DFT results

HSE06 gives a (010)-oriented film of AlZnZr$_2$ (about 8 Å thick (on the ordered crystal's own axes), with Sn for the outermost Al) a density of states within about 0.2 eV of the Fermi level of 0.764 states/eV per atom.
HSE06+D3(BJ) gives a sheet of NbFeSe2 (P21/c) (2 layers) a density of states within about 0.2 eV of the Fermi level of 0.092 states/eV per atom, a spin polarisation near the Fermi level of 5.61 % and a largest spin moment on one atom of 2.908 μB.
HISS gives the (100) surface of PdSn4 (P4/nbm) (12.9 Å film) a density of states within about 0.2 eV of the Fermi level of 0.428 states/eV per atom.
r²SCAN predicts that the (100) Ru$_5$Nb$_3$Ti$_2$ surface (C2/m) (6.5 Å film) has a density of states within about 0.2 eV of the Fermi level of 0.926 states/eV per atom.
GGA-PBEsol predicts that the (100) surface of ZrNbGa (I4/mmm) (7.6 Å film) has a density of states within about 0.2 eV of the Fermi level of 1.026 states/eV per atom.
r2SCAN+SOC predicts that CuSn4 (P4/nbm) has a density of states within about 0.2 eV of the Fermi level of 0.412 states/eV per atom.
HSE06 predicts that the (110) surface of CaBi (P4/mmm) (7.9 Å film) (remark: doubtful) has a density of states within about 0.2 eV of the Fermi level of 0.689 states/eV per atom.
GGA-PBEsol gives the (0001) Sn$_2$Ta surface (P6$_4$22) (14.8 Å film) a density of states within about 0.2 eV of the Fermi level of 0.810 states/eV per atom.